formula; symmetry; method; L* value; a* value; b*; CIE 1976 a,b chroma
ScNiRu2C; P4/mmm; r2SCAN; 76; 2; 1; 2